We ran r2SCAN+rVV10 on Ca1 Cl6 Hg1 K2 (R3) and found that its formation energy is -2.00 eV/atom. We ran r2SCAN on La3Zn4In2 (C2/m) and found that its formation energy is -0.50 eV/atom. When C$_{12}$H$_{18}$NiO$_4$ (P-1) is calculated with r2SCAN+rVV10, the formation energy is -0.33 eV/atom. We ran r2SCAN on C1 Te1 Zr2 (P6$_3$/mmc) and found that its formation energy is -1.05 eV/atom. When Ir2ZnGe (P4/mmm) is calculated with r2SCAN, the formation energy is -0.18 eV/atom. We ran r2SCAN+rVV10 on boron iodide (P6$_3$/m) and found that its formation energy is -0.07 eV/atom. When it is measured, the formation enthalpy is -37 kJ/mol. We ran r2SCAN on Sc1 Ti4 Zn5 (P4/mmm) and found that its formation energy is -0.26 eV/atom. When Cr1 Ge1 Nb1 (P-62m) is calculated with r2SCAN, the formation energy is -0.30 eV/atom. We ran r2SCAN on La2ScIr4Ge3 (P-4m2) and found that its formation energy is -0.93 eV/atom. We ran r2SCAN on Co1 La1 N1 (P4$_2$/mmc) and found that its formation energy is -0.85 eV/atom. We ran r2SCAN+rVV10 on Li2BaSb2 (I4/mmm) and found that its formation energy is -0.95 eV/atom. When Cl1 F2 Pu1 (Cmcm) is calculated with r2SCAN, the formation energy is -3.61 eV/atom. When F4 Fr1 I1 (I4/mcm) is calculated with r2SCAN, the formation energy is -2.02 eV/atom. We ran r2SCAN on Al1 Ca1 Ga1 (P-6m2) and found that its formation energy is -0.44 eV/atom. When La1 N1 Ru2 Sb1 (Cmcm) is calculated with r2SCAN, the formation energy is -0.65 eV/atom. We ran r2SCAN on K2Ce(NO3)6 (P21/c) and found that its formation energy is -0.96 eV/atom. We ran r2SCAN on Cd3 Cs2 F12 Y1 (R-3m) and found that its formation energy is -2.86 eV/atom. We ran r2SCAN on Au1 In1 Pd1 Pt1 (F-43m) and found that its formation energy is -0.38 eV/atom. We ran r2SCAN on Cr1 S6 V3 (P6$_3$22) and found that its formation energy is -1.13 eV/atom. We ran r2SCAN on Co1 Mg1 Ni1 (Imma) and found that its formation energy is -0.07 eV/atom. When Br6 Ca1 Pu2 (C2/m) is calculated with r2SCAN+rVV10, the formation energy is -1.97 eV/atom. When Mn2VI6 (C2/m) is calculated with r2SCAN+U+rVV10, the formation energy is -0.82 eV/atom. We ran r2SCAN on C2 Cs2 O6 Pd1 (C2/m) and found that its formation energy is -1.54 eV/atom. We ran r2SCAN on Cu3Au6Ga2 (P-1) and found that its formation energy is -0.07 eV/atom. When Br3 Cl1 Cs4 (Cmmm) is calculated with r2SCAN+rVV10, the formation energy is -2.09 eV/atom. We ran r2SCAN on Au6 Ba1 Zn12 (R-3m) and found that its formation energy is -0.27 eV/atom. When Au1 N1 Sc1 Ti2 (P4/mmm) is calculated with r2SCAN, the formation energy is -1.18 eV/atom. When Pa1 Rb4 Te8 U3 (R-3m) is calculated with r2SCAN+rVV10, the formation energy is -1.21 eV/atom. We ran r2SCAN on TaNi4Pd (F-43m) and found that its formation energy is -0.31 eV/atom. We ran r2SCAN on Ba1 La1 Nb1 O6 Sr1 (P222) and found that its formation energy is -3.27 eV/atom. We ran r2SCAN on Ni1 Pt2 Y2 (Immm) and found that its formation energy is -0.98 eV/atom. We ran r2SCAN on In1 La2 Zn2 (Cmmm) and found that its formation energy is -0.48 eV/atom.